{"formula": "AlEt3 adsorbed on TiN(111), with a full layer of O in the places of the next N, and H on one O in three", "case": "coverage 1.08 per nm², intact", "xc": "vdW-DF2", "remark": "an idealized termination", "shortest bond from adsorbate Al to surface O [Å]": 2.02}